We ran HSE06 on a neutral H interstitial in RuPt4 (I4/m) (30-atom cell) and found that its density of states within about 0.4 eV of the Fermi level is 0.875 states/eV per atom.

When silicon substituting for gallium (site 2 of 3) in In4Ga3AlSb8 (Cm) (1 in 6) is calculated with BEEF-vdW (remark: doubtful), the substitution energy is 1.19 eV.